Simulation summary

AgKCsSbCl$_{6}$ (space group F$\bar{4}$3m) / r2SCAN (remark: doubtful: it includes the strain energy of another functional's geometry) / excess enthalpy over a mechanical mixture of Fm$\bar{3}$m Cs$_{2}$AgSbCl$_{6}$ and Fm$\bar{3}$m K$_{2}$AgSbCl$_{6}$: 0.765 meV per atom